DFT results

When Cs2Al2Se3S (Pm) is calculated with MACE-MPA-0 (machine-learned potential), the lowest optical phonon at the zone centre (negative if imaginary) is 31.53 cm⁻¹.
When the molybdenum iridium nitride Mo3IrN (Pm-3m) is calculated with PBEsol, the lowest optical phonon at the zone centre (negative if imaginary) is -87.13 cm⁻¹.
When the yttrium titanium nitride Y5Ti3N8 (R-3m) is calculated with PBEsol, the lowest optical phonon at the zone centre (negative if imaginary) is 98.02 cm⁻¹.
We ran PET-OMat-S (machine-learned potential) on the zirconium niobium iron nitride ZrNb3FeN5 (Imm2) and found that its lowest optical phonon at the zone centre (negative if imaginary) is -63.29 cm⁻¹.
We ran PET-OMat-S (machine-learned potential) on the hafnium cobalt phosphide HfCo2P2 (P-3m1) and found that its lowest optical phonon at the zone centre (negative if imaginary) is 142.1 cm⁻¹.
We ran PET-OMat-S (machine-learned potential) on Ni3In intermetallic (I4/mmm) and found that its lowest optical phonon at the zone centre (negative if imaginary) is 145.4 cm⁻¹.
When C6HF2N3O6 (C2) is calculated with rVV10, the lowest optical phonon at the zone centre (negative if imaginary) is 25.41 cm⁻¹.
When the lanthanum rhodium indium silicide La2RhIn4Si2 (I4/mmm) is calculated with PBEsol, the lowest optical phonon at the zone centre (negative if imaginary) is 61.35 cm⁻¹.
When Tl2NbO3F (I4mm) is calculated with vdW-DF2, the lowest optical phonon at the zone centre (negative if imaginary) is -78.70 cm⁻¹.
When UNi5 intermetallic (F-43m) ((001)-plane biaxial strain: +3%, cell clamped out of plane) is calculated with PBEsol, the lowest optical phonon at the zone centre (negative if imaginary) is 84.90 cm⁻¹.
When Ge2H6O2Te (Cmcm) is calculated with rVV10, the lowest optical phonon at the zone centre (negative if imaginary) is -61.34 cm⁻¹.
We ran MACE-MPA-0 (machine-learned potential) on Nb2ZnAl3 intermetallic (R-3m) and found that its lowest optical phonon at the zone centre (negative if imaginary) is 91.88 cm⁻¹.
When L12 Cu3Ag is calculated with PET-OMat-S (machine-learned potential), the lowest optical phonon at the zone centre (negative if imaginary) is 119.3 cm⁻¹.
We ran PET-MAD-S 1.6 (machine-learned potential) on Ir7Sn intermetallic (Fm-3m) and found that its lowest optical phonon at the zone centre (negative if imaginary) is 80.17 cm⁻¹.
When alpha-krypton difluoride (I4/mmm) is calculated with rVV10, the lowest optical phonon at the zone centre (negative if imaginary) is 136.3 cm⁻¹.
When the cadmium titanium tin oxide Cd2Ti2SnO8 (C2/m) is calculated with SevenNet-0 (machine-learned potential), the lowest optical phonon at the zone centre (negative if imaginary) is 70.00 cm⁻¹.